First-principles data

Crystal & Space group & System & Theory & Ionization energy [eV] \\
\hline
In₂CuAgTe₄ & I4̄2m & (100) face, thickness t = 6.3 Å & HSE06 hybrid DFT & 5.54 \\